{"formula": "cubic InP", "sg": "F-43m, #216", "case": "indium vacancy at the full screw dislocation, Burgers vector 1/2⟨110⟩, line along ⟨110⟩, core structure: glide set, reconstructed with a double period, one defect per 16.7 Å of line", "xc": "r2SCAN", "remark": "a neighbour fills the vacancy at the core or in the bulk", "distance r from the core center, most stable site, charge state +1 [Å]": 3.6}
{"formula": "cubic Ge", "sg": "Fd-3m, #227", "case": "germanium vacancy at the full screw dislocation, Burgers vector 1/2⟨110⟩, line along ⟨110⟩, core structure: glide set, reconstructed with a double period, one defect per 16.1 Å of line", "xc": "r2SCAN", "distance r from the core center, most stable site, charge state 0 [Å]": 3.0, "excess Voronoi volume of its most stable site in the clean dislocation core, for charge state 0 [%]": 5.4}
{"formula": "hexagonal Ru", "sg": "P6_3/mmc, #194", "case": "interstitial Ru atom at a prismatic edge dislocation with b = 1/3⟨11-20⟩, b = 1/3⟨11-20⟩, line direction [0001], slip plane (1-100), one defect per 8.5 Å of dislocation line", "xc": "PBEsol", "distance from the dislocation core center to the most stable site [Å]": 1.7, "excess Voronoi volume of its most stable site in the clean dislocation core [%]": 10.8}
{"formula": "cubic Mo", "sg": "Im-3m, #229", "case": "V_Mo at an edge dislocation with Burgers vector 1/2⟨111⟩, slip vector 1/2⟨111⟩ on (110), line sense along ⟨112⟩, one defect per 7.7 Å of dislocation length", "xc": "PBEsol", "distance from the dislocation core center to the most stable site [Å]": 0.7}
{"formula": "hexagonal AlN", "sg": "P6_3mc, #186", "case": "N vacancy at the threading screw dislocation (TSD) with b = c, Burgers vector b = [0001], ξ ∥ [0001], most stable core structure found, defect spacing of 10.0 Å along the dislocation line", "xc": "r2SCAN", "distance r from the core center, most stable site, charge state +1 [Å]": 1.0, "excess Voronoi volume of its most stable site in the clean dislocation core, for charge state +1 [%]": 4.0}